Computed values

Compound & Case & Functional & Remark & Energy to split into adsorbed clusters of 4 and 2 atoms [eV] & Energy to split into adsorbed clusters of 3 and 3 atoms [eV] \\
\hline
6-atom copper cluster adsorbed on the α-cristobalite SiO$_2$(101) surface bearing 2.4 trimethylsiloxy and 2.4 OH groups per nm² & minimum-energy configuration found, non-reacted with the surface & rev-vdW-DF2 & the same calculation in r2SCAN+rVV10 missed its lab check; may include a change of the surface itself; an atom lies within the surface; rests on an intact structure that is metastable against reacting with the surface & 1.60 & 2.75 \\